Calculated properties

1. titanium tungsten oxide Ti3W5O16 [P1]: DFT-PBEsol (remark: doubtful: the cell and its end members may not have kept one structure) mixing energy relative to TiO2 and WO2 in the P21/c structure -10.70 meV/atom